DFT results

Y at an W site in a-W2C, site-averaged / RPBE on r2SCAN geometries (remark: not checked against measurements; a learned potential made the glass; some hops end in hardly any well; sites were chosen for an easy hop of the host's atom) / barrier to jump into a neighbouring W vacancy 0.27 eV / relative activation energy for vacancy hopping vs W (barrier difference less binding) -1.37 eV